RbKCu$_{2}$H$_{4}$ (P2/c, monoclinic) by HSE06 -> calculated band gap 2.46 eV
La$_{3}$YSb$_{2}$ (P$\bar{4}$m2, tetragonal) by PBEsol -> density 6.69 g/cm³, states at Fermi level 1.01 per eV per atom
BiPdTe (P213) by r2SCAN+rVV10 -> density 9.84 g/cm³, energy above competing phases -38 meV/atom, cohesive energy 3.53 eV/atom, states at Fermi level 0.46 per eV per atom [measured: density = 10 g/cm³ (michenerite)]
IrAs3 (Im-3) by r2SCAN -> density 8.97 g/cm³, energy above competing phases -79 meV/atom, cohesive energy 4.43 eV/atom [measured: density = 9.12 g/cm³ (skutterudite)]